DFT results

Zr₅Se₈ (space group R3̄m, No. 166) | PBEsol | DOS within ~0.4 eV of E_F: 0.412 states/eV per atom